{"compound": "LuInN2", "space_group": "P3m1", "method": "PET-OMAD-S (machine-learned potential)", "elastic stiffness constant C44 [GPa]": 40.71, "polycrystalline Poisson's ratio ν (Hill average)": 0.338, "polycrystalline longitudinal sound velocity [km s⁻¹]": 4.494, "speed of sound (shear waves, polycrystal) [km s⁻¹]": 2.222, "elastic Debye temperature θD [K]": 296.1}